Calculated properties

Within HISS, interstitial silicon complexed with substitutional germanium in diamond cubic Si (N↑ − N↓ equivalent to 1 μB at q = +1 and 0 μB at q = 0, higher-lying local minimum at q = 0) (remark: one charge is never the lowest (negative U); it has rearranged away from the named sites; one vibration describes it poorly; such values missed their lab check) is found to have a Huang–Rhys factor S for relaxation in charge state +1 from the geometry of charge state 0 of 21, an effective phonon energy ħΩ in charge state +1, along the +1/0 configuration coordinate of 19 meV, a Huang–Rhys factor S for relaxation in charge state 0 from the geometry of charge state +1 of 19, an effective phonon energy ħΩ in charge state 0, along the +1/0 configuration coordinate of 13 meV and a free-to-bound emission linewidth at 0 K (electron capture in charge state +1) of 0.11 eV.

Hydrogen in an interstitial position complexed with a fluorine atom occupying an oxygen lattice site in ordered Hf0.5Zr0.5O2 (Pc, #7) (O site, 1 Hf + 2 Zr neighbours at a mean 2.11 Å, net moment 1 μB at charge -1 and 0 μB at charge -2) was studied in DFT-HSE06 (remark: one charge is never the lowest (negative U); one vibration describes it poorly; such values missed their lab check), where its Huang–Rhys factor S for relaxation in charge state -1 from the geometry of charge state -2 equals 38, its effective phonon energy ħΩ in charge state -1, along the -1/-2 configuration coordinate equals 29 meV and its effective phonon energy ħΩ in charge state -2, along the -1/-2 configuration coordinate equals 28 meV.

A silicon vacancy in zircon (ZrSiO4) (N↑ − N↓ equivalent to 0 μB at q = -2 and 1 μB at q = -3, higher-lying local minimum at q = -2) was studied in HISS (remark: one charge is never the lowest (negative U); a lower electronic state was found; one vibration describes it poorly; such values missed their lab check), where its Huang–Rhys factor S for relaxation in charge state -2 from the geometry of charge state -3 equals 59, its effective phonon energy ħΩ in charge state -2, along the -2/-3 configuration coordinate equals 50 meV, its Huang–Rhys factor S for relaxation in charge state -3 from the geometry of charge state -2 equals 130 and its effective phonon energy ħΩ in charge state -3, along the -2/-3 configuration coordinate equals 37 meV.

Lithium in an interstitial position complexed with a carbon atom occupying an oxygen lattice site in α-quartz SiO2 (N↑ − N↓ equivalent to 1 μB at q = +2 and 2 μB at q = +1, higher-lying local minimum at q = +1) was studied in HISS (remark: one charge is never the lowest (negative U); the pair isn't bound at some charges; one vibration describes it poorly; such values missed their lab check), where its Huang–Rhys factor S for relaxation in charge state +2 from the geometry of charge state +1 equals 58, its effective phonon energy ħΩ in charge state +2, along the +2/+1 configuration coordinate equals 33 meV, its effective phonon energy ħΩ in charge state +1, along the +2/+1 configuration coordinate equals 21 meV and its luminescence band width at 0 K for capture of a hole by the defect with charge +1 equals 0.51 eV.